Simulation summary

We ran r2SCAN meta-GGA on an O atom (bonded to 1 In and 3 Zn at 1.99 to 2.26 Å) in amorphous ternary oxide containing indium and zinc in a mole ratio of 1 to 1 (melt-quench model no. 6, without defects) (remark: such values missed their lab check; a learned potential made the glass) and found that its C_Q(¹⁷O) is 4.10 MHz and its asymmetry parameter of the nuclear quadrupole interaction is 0.38. When an O atom (bonded to 1 In, 1 Ga and 2 Zn; 2.55 Å from the defect) at an O vacancy (charge 0; the missing O was bonded to 2 Ga and 1 Zn; nearest metals Ga at 1.5 Å, Ga at 1.5 Å, Zn at 2.0 Å, Ga at 2.9 Å and Zn at 3.5 Å) in amorphous In-Ga-Zn oxide (In:Ga:Zn = 1:3:2) is calculated with r2SCAN meta-GGA (remark: such values missed their lab check; a learned potential made the glass), the C_Q(¹⁷O) is -1.75 MHz and the asymmetry parameter of the nuclear quadrupole interaction is 0.32.